Simulation summary

Stillinger-Weber (force field) run on HgZnTe2 (R3m), +2% biaxial strain in the (0001) plane (remark: without LO-TO splitting) finished: highest phonon wavenumber at q = 0 (without LO–TO splitting) = 261 cm⁻¹
SevenNet-0 (machine-learned potential) run on Ti2TaWCo8 intermetallic (R3m) (remark: without LO-TO splitting) finished: highest phonon wavenumber at q = 0 (without LO–TO splitting) = 379 cm⁻¹
GFN1-xTB (tight binding) run on ordered Ge0.75Si0.25 (R-3m), +0.5% biaxial strain in the (0001) plane (remark: without LO-TO splitting) finished: highest phonon wavenumber at q = 0 (without LO–TO splitting) = 378 cm⁻¹
DFT (PBEsol) run on MgCrO4 (I41/amd) (remark: without LO-TO splitting) finished: highest phonon wavenumber at q = 0 (without LO–TO splitting) = 964 cm⁻¹